DFT results

| compound | space group | system | method | remark | result |
|---|---|---|---|---|---|
| the reaction CH2N* → CH2* + N* on Al/Ni-terminated NiAl(110) | - | - | harmonic transition-state theory on rev-vdW-DF2 | this method missed its lab check on barriers | log10 of the forward rate constant in s⁻¹ (200 °C) -5.4; log10 of the forward rate constant in s⁻¹ (300 °C) -2.1; log10 of the forward rate constant in s⁻¹ (400 °C) 0.2; log10 of the backward rate constant in s⁻¹ (300 °C, per site at unit coverages) 2.4 |
| uncovered, distorted (100) face of TaN in its cubic phase | - | C atom (bonded to O and Mo; one of 4 alike) of intact adsorbed Mo(CO)6, surface coverage 0.65 nm⁻² | RPBE ΔSCF on r2SCAN+rVV10 geometries | its lab check passed, but had no case like this; the thin slab distorts; the surface is metastable, as it has a lower form; the slab is probably too thin, so it may be 0.4 eV off | core-level C 1s binding energy (from the Fermi level, calibrated to one measured line) 286.00 eV |
| InGaZnO4 in a low-density amorphous state at 4.75 g/cm³ | - | In atom (bonded to 4 O; to 5 O without the defect; 2.51 Å from the defect) at an O vacancy holding one H (charge +1; as H on metal; the missing O was bonded to 2 In and 1 Zn; nearest metals In at 2.1 Å, Zn at 2.5 Å, In at 2.6 Å, Zn at 2.9 Å and Zn at 3.7 Å) | LAK on r2SCAN geometries | such values missed their lab check, which had only other elements; a learned potential made the glass | quadrupole coupling C_Q of ¹¹⁵In -326 MHz |
| NMe3 adsorbed on hydroxylated monoclinic HfO2(-111), with 2.3 terminal OH and 2.3 bridging OH per nm² | - | coverage 0.76 × 10¹⁴ cm⁻², molecular state | r2SCAN+rVV10 | - | deformation energy of the surface 0.27 eV; deformation energy of the adsorbate 0.07 eV; interaction energy of the deformed adsorbate and surface -1.76 eV; nonlocal dispersion term of the adsorption energy -0.44 eV |
| interstitial F in a TiN(001)/a-HfO2/TiN(001) stack with an excess of 5.2 O per nm² | - | at interface 1, 2.5 Å away from the last atomic plane of the electrode, 8.6×10¹³ cm⁻² | DFT-HSE06 | one site in one model; includes a wider rearrangement of the stack; not checked against measurements | formation energy at the electrode's Fermi level (against F2 molecules) -2.37 eV |
| Σ43 (335)[1-10] symmetric tilt grain boundary in rock-salt MgO | - | - | DFT-HSE06 | not checked against measurements | grain boundary energy 2.446 J/m² |
| the reaction HCO* → CH* + O* on Al-terminated Al3Ta(110) | - | - | harmonic transition-state theory on optB88-vdW//rev-vdW-DF2 | the same calculation in rev-vdW-DF2 missed its lab check on barriers | log10 of the forward rate constant in s⁻¹ (200 °C) 12.8; log10 of the forward rate constant in s⁻¹ (300 °C) 12.9; log10 of the forward rate constant in s⁻¹ (400 °C) 12.9; log10 of the backward rate constant in s⁻¹ (300 °C, per site at unit coverages) -2.9 |
| wurtzite indium nitride | P63mc, No. 186 | Zn_In, atoms exchanged with reservoirs of the pure elements | DFT-HSE06 | an unsure finite-size correction; not checked against measurements | formation energy with Fermi level in mid gap 1.79 eV; most stable charge with Fermi level in mid gap -1 e; formation energy with Fermi level at valence band top (charge 0) 1.85 eV; formation energy with Fermi level at valence band top (charge -1) 2.13 eV |
| diamond cubic silicon | Fd-3m, No. 227 | Cu_i–Zn_Si pair, charge +1, spin 1, about C3v symmetry, nucleus: Zn with 4 Si at 2.27 to 2.56 Å and 1 Cu at 2.34 Å, part of the defect, 2.55 Å from the atom with the most spin | r2SCAN on HSE06 geometries | the ground state is unsure; probably depends on the cell's size | quadrupole coupling eQVzz/h of ⁶⁷Zn -40.6 MHz; net spin on the atom (in its Voronoi cell) 0.152 electrons |
| substrate-free ZrO2 film 6 cation layers thick, cut parallel to the (-111) plane of the monoclinic P21/c crystal | - | bare, doped with 1 La for Zr and 1 interstitial H per 44 Å² cell, dopants in the outermost cation layer | PBEsol on r2SCAN+rVV10 geometries | not checked against measurements | solution energy (taking up hexagonal La2O3 and H2O and giving off monoclinic ZrO2) -1.667 eV per La; change on doping in the vacuum-level step (face near the dopants minus far face) -1.15 eV |
| Al0.75Sc0.25N (wurtzite), Ca content 8.33% and Hf content 8.33% of cation sites | - | stress-free, Al28Sc12Hf4Ca4N48 SQS supercell, one configuration, monodomain | DFT-r2SCAN | the same calculation in r2SCAN+rVV10 missed its lab check | piezoelectric constant d33 25.5 pm/V; piezoelectric constant d31 -9.4 pm/V; piezoelectric constant d15 -2.7 pm/V; piezoelectric constant d33,f of a clamped film (along c) 13.07 pm/V |
| protolytic elimination of C2H6 from Al(C2H5)3 + HCl to form Al(C2H5)2Cl in the gas phase | - | - | ωB97M-V//ωB97X-D3(BJ) | this method missed its lab check on activation energies | activation enthalpy at 298 K (from separated reactants, singlet path) -9.1 kJ/mol |
| Si0.5Ge0.5(100)-(2×1), with one H on each dimer atom | - | Zr atom (bonded to 4 Cl and H) of intact adsorbed ZrCl4, coverage 0.82 per nm² | r2SCAN on r2SCAN+rVV10 geometries | one random arrangement of the alloy | Bader charge of Zr (ground state) 2.31 e |
| α-AlF3(01-12) at its sixfold site | - | ligand transfer F* + AlCl(CH3)2 → Cl* + AlF(CH3)2, which hands Cl to a top Al atom (originally bonded to 6 F), 1.92 nm² cell | HSE06-D3(BJ)//r2SCAN+rVV10 | not checked against measurements | adsorption energy before reaction (negative if bound) -2.25 eV; reaction energy (from the separated reactants to the separated products) 0.10 eV; reaction energy (from the separated reactants to the adsorbed products, before desorption) -2.61 eV; desorption energy of the gaseous product 2.71 eV |
| hexagonal close-packed ruthenium | - | Cr_Ru | RPBE | the same calculation in PBEsol missed its lab check | relaxation volume -1.8 Å³; slope of the formation energy with tensile biaxial strain in the (001) plane 48 meV/%; slope of the formation energy with tensile strain under uniaxial stress along [100] 18 meV/% |
| P21/c ZrO2 with 6.25% of the cations replaced by Er, charge-balanced by O vacancies at 1.56% site concentration | - | εxx = εyy = 0% referred to the polar phase's (001) plane, this phase's own lowest-energy orientation, one SQS realization, Zr30Er2O63 | DFT-PBEsol | not checked against measurements | mean static permittivity (at fixed strain) 20.1; static permittivity normal to the film (at fixed strain, with its long axis along the film's normal and its twofold axis in the film's plane) 17.0; mean optical permittivity 5.23; lowest principal static permittivity (at fixed strain) 16.8; middle principal static permittivity (at fixed strain) 21.3; highest principal static permittivity (at fixed strain) 22.2 |